4H-CSi, O diffusing interstitially, path: the lowest for long-range travel within one plane, charge -2 / DFT-HSE06 (remark: unreliable, as a carrier is only weakly bound; not checked against measurements) / ΔP$_{min}$, lowest principal value of the transition-state elastic dipole tensor less the orientational average of the ground-state one (P > 0 for expansion): -5.7 eV / intermediate principal value of the saddle-point elastic dipole tensor relative to the orientation-averaged ground state (positive = expansive): -0.4 eV / largest eigenvalue of ΔP$_{ij}$ = P$_{ij}$(saddle) − ⟨P$_{ij}$(ground state)⟩ averaged over orientations (positive for lattice expansion): 14.2 eV